Crystal & Symmetry & Functional & 450 nm reflectance [%] & 550 nm reflectance [%] & 633 nm reflectance [%] & 650 nm reflectance [%] \\
\hline
Nb$_{3}$GaSi & Cmmm & r²SCAN & 49 & 49 & 52 & 52 \\